VCo3 [Pm-3m]; PBEsol; DOS near EF (about ±0.2 eV) 0.867 states/eV per atom; mean Fermi velocity ⟨vF⟩ 2.780 10⁵ m/s
copper indium antimonide Cu₃In₂Sb [P4/mmm, no. 123]; AM05; DOS near EF (about ±0.2 eV) 0.348 states/eV per atom
Pt₃Al intermetallic [Pm3̄m, no. 221], under biaxial strain of -1.6% in the (110) plane; MN12-SX; DOS near EF (about ±0.2 eV) 0.467 states/eV per atom; mean Fermi velocity ⟨vF⟩ 5.405 10⁵ m/s
ordered Mo₁.₅W₁.₅Si [R32, no. 155], under biaxial strain of -1% in the (0001) plane; PBEsol (remark: doubtful); DOS near EF (about ±0.2 eV) 0.445 states/eV per atom
Y₂W intermetallic [I4/mmm, no. 139], external pressure of 8 GPa; HSE03; DOS near EF (about ±0.2 eV) 1.243 states/eV per atom; mean Fermi velocity ⟨vF⟩ 3.527 10⁵ m/s
zirconium germanide ZrGe [P6₃/mmc, no. 194], initially wurtzite; SOGGA; DOS near EF (about ±0.2 eV) 0.182 states/eV per atom; structural energy difference relative to the Pnma form 624.3 meV/atom
MnIr₂Al₃ intermetallic [P4/mmm, no. 123]; r2SCAN; DOS near EF (about ±0.2 eV) 0.293 states/eV per atom; spin polarization around the Fermi energy -19.49 %; highest spin moment of any atom 2.991 Bohr magnetons
NdNiAl₂ intermetallic [Cmcm, no. 63], under uniaxial strain of +2% in the [001] direction; PBEsol; DOS near EF (about ±0.2 eV) 1.711 states/eV per atom; spin polarization around the Fermi energy 65.97 %; highest spin moment of any atom 3.117 Bohr magnetons; tension-positive uniaxial stress 1.637 GPa
aluminum germanide Al₈Ge [I4/mmm, no. 139]; r2SCAN+rVV10; DOS near EF (about ±0.2 eV) 0.378 states/eV per atom
zirconium chromium arsenide Zr₆CrAs₂ [P6̄2m, no. 189], external pressure of 10 GPa; LDA; DOS near EF (about ±0.2 eV) 0.781 states/eV per atom
Ti₄SiC₂N₃ [R3m, no. 160]; PBEsol; DOS near EF (about ±0.2 eV) 0.361 states/eV per atom
TiRu4Al3 [P4/mmm]; BLYP; DOS near EF (about ±0.2 eV) 0.722 states/eV per atom
FeCo2Ni2 [R3m]; PBEsol; DOS near EF (about ±0.2 eV) 1.171 states/eV per atom; spin polarization around the Fermi energy -62.41 %; highest spin moment of any atom 2.314 Bohr magnetons
Heusler Ni₂CuSn; rev-vdW-DF2; DOS near EF (about ±0.2 eV) 0.529 states/eV per atom; mean Fermi velocity ⟨vF⟩ 6.356 10⁵ m/s
Cr₃Ni₅ intermetallic [Cmmm, no. 65]; optPBE-vdW (remark: doubtful); DOS near EF (about ±0.2 eV) 1.446 states/eV per atom; spin polarization around the Fermi energy 34.60 %; highest spin moment of any atom 1.948 Bohr magnetons
Ti₃Cu₂Al intermetallic [P4/mmm, no. 123]; TM; DOS near EF (about ±0.2 eV) 1.036 states/eV per atom